HfSn2SiO8 (#35) by DFT-r2SCAN => volume per atom 11.0 A^3/atom
AcScTeO6 (#149), +2% uniaxial strain along [0001], other dimensions held by r2SCANh => calculated smallest valence-to-conduction band gap at the same k-point 4.606 eV, strain energy per atom 2.894 meV atom⁻¹, uniaxial normal stress (compression negative) 3.147 GPa
Al4TiSnO10 (#38) by DFT-PBEsol => modulus of rigidity (Hill average) 89.72 GPa, E_VRH 231.7 GPa, VRH Poisson's ratio 0.291, vL (polycrystal) 8.459 km s⁻¹, polycrystalline transverse sound velocity 4.590 km s⁻¹
S (Cmme) by HSE06+D3 => calculated smallest valence-to-conduction band gap at the same k-point 1.988 eV
1T-SnSe2 (P-3m1), +4.5% uniaxial strain along [11-20], other dimensions held by DFT (LDA) => wavenumber of the lowest-lying optical phonon at the Brillouin zone centre (negative if imaginary) 124.4 cm-1
Ti3SiN2 (P63/mmc) by DFT-PBEsol => DOS near EF (about ±0.4 eV) 0.386 states/eV per atom, modulus of rigidity (Hill average) 140.0 GPa, E_VRH 346.9 GPa, elastic tensor component C11 371.8 GPa, elastic tensor component C12 125.8 GPa, elastic tensor component C13 150.5 GPa
In3Ga3As2P4 (#25) by DFT (LDA) (remark: doubtful: it includes the strain energy of another functional's geometry) => E_f -0.26 eV/atom
rock-salt scandium monophosphide (#225) by DFT-r2SCAN => lattice constant a 5.324 angstrom, density ρ 3.341 g/cm3, mean distance to the closest neighbouring atom 2.662 angstrom, average nearest-neighbor distance around P (CN = 6) 2.662 angstrom [observed: a = 5.313 Å (NaCl type, powder), density = 3.28 g/cm³ (X-ray)]
Ti2RuSi2 (#12) by DFT-HSE06 => volume per atom 14.5 A^3/atom
Ta2PtPd (#38) by DFT-PBEsol => wavenumber of the lowest-lying optical phonon at the Brillouin zone centre (negative if imaginary) 84.98 cm-1
KScS2 (#164) by OFR2 => calculated smallest valence-to-conduction band gap at the same k-point 2.385 eV
CaCuSi3 (#107) by DFT-PBEsol => DOS near EF (about ±0.2 eV) 0.200 states/eV per atom, isotropically averaged Drude plasma energy 5.687 eV, in-plane Drude plasma frequency 6.685 eV, unscreened plasma frequency along c 2.766 eV, product of resistivity and electron mean free path, averaged over directions 16.90 10⁻¹⁶ Ω m², basal-plane ρλ 12.73 10⁻¹⁶ Ω m²
wurtzite SiGe (P63mc), at 1.5 GPa by DFT-HSE06 => calculated E_gap 0.98 eV [observed: Si0.5Ge0.5 (alloy, amorphous): optical gap = 1.45 eV (film, hydrogenated a-Si,Ge:H, about 50 at.% Ge, glow discharge, Tauc plot)]
ZrTaMo2 (#225) by DFT-PBEsol => elastic tensor component C44 34.93 GPa, VRH Poisson's ratio 0.390, vL (polycrystal) 4.865 km s⁻¹, polycrystalline transverse sound velocity 2.069 km s⁻¹, Debye temperature from elastic wave velocities 270.5 K
Au2Ga2Se3Te (#160) by r2SCAN+D3(BJ) => E_f -0.10 eV/atom
Ba4Se3Te (#139), -0.5% uniaxial strain along [110] by DFT-r2SCAN => total (electronic + ionic) dielectric constant 13.0